DFT results

compound & symmetry & case & method & result \\
\hline
β-trisilicon tetranitride & - & C interstitial, charge +3, spin 1/2, about Cs symmetry, nucleus: Si with 4 N at 1.70 to 1.87 Å, 2.35 Å from the atom with the most spin, mean of 2 alike & DD-PBE0 on HSE06 geometries & net spin on the atom (in its Voronoi cell) 0.027 electrons \\
diamond cubic Si & Fd-3m & Ga on Si's site next to Ga on Si's site, charge -1, spin 1/2, about D3d symmetry, nucleus: Si with 3 Si at 2.34 to 2.36 Å and 1 Ga at 2.38 Å, 2.38 Å from the atom with the most spin, mean of 6 alike & DFT-HSE06 & net spin on the atom (in its Voronoi cell) 0.028 electrons; net s spin on the atom (in its PAW sphere) 0.001 electrons; net p spin on the atom (in its PAW sphere) 0.007 electrons; net d spin on the atom (in its PAW sphere) 0.003 electrons \\